## ordered Cd0.4Zn0.6Se (I-4m2), (100) facet, thickness t = 4.1 Å
DFT (PBEsol) results
ionization potential: 5.59 eV

## WAlO4 (C2/m), (110) surface, 14.5 Å film
HSE06 hybrid DFT results
ionization potential: 6.12 eV

## ZrS2I2, atomically thin sheet
DFT-LDA results
ionization potential: 6.27 eV

## ordered HfSe1.5Te0.5 (Pm), atomically thin sheet, thickness of 2 layers
r2SCAN+rVV10 results
remark: doubtful
ionization potential: 5.20 eV

## CaOCl, neutral vacant O site in a sheet, 24 atoms/cell
HSE06 hybrid DFT results
ionization potential: 8.54 eV

## RbPO3 (P21/c), (100) facet, thickness t = 11.9 Å
r2SCAN meta-GGA results
ionization potential: 6.48 eV

## Na2TlNbO4 (I-42m), (100) surface, 14.7 Å film
HSE06 hybrid DFT results
ionization potential: 6.82 eV

## Sc2YN3 (Cmcm), (100) facet, thickness t = 11.4 Å
TASK results
ionization potential: 3.13 eV

## Na5GaGe2 (P21/m), (001) surface, 8.1 Å film
DFT (PBEsol) results
ionization potential: 2.69 eV

## PtHf3S8 (P2/m), atomically thin sheet, thickness of 2 layers
HSE06+D3(BJ) results
ionization potential: 6.80 eV

## ZnAcPO (P4/nmm), (100) facet, thickness t = 18.3 Å
DFT (PBEsol) results
ionization potential: 3.76 eV

## PbGaIO6 (P312), (11-20) facet, thickness t = 5.2 Å
HSEsol results
ionization potential: 7.57 eV